TlGe3SbTe5 (R3m) / the study of doping limits (r2SCAN+rVV10, against HSE06's band edges) / depth of the n-type pinning level below the bottom of the conduction band 0.59 eV / p-type doping limit above the VBM -0.17 eV
perovskite NaSbO3 / the study of doping limits (r2SCAN, against HSE06's band edges) / depth of the n-type pinning level below the bottom of the conduction band -1.38 eV / p-type doping limit above the VBM 1.17 eV